Simulation summary

Compound  Space group  Functional  Imaginary dielectric function ε2 (interband only) at 3 eV  Imaginary dielectric function ε2 (interband only) at 5 eV
ordered Ba0.5Ca2.5Mg2  P4/mmm, tetragonal  DFT (r2SCAN)  4.9  2.4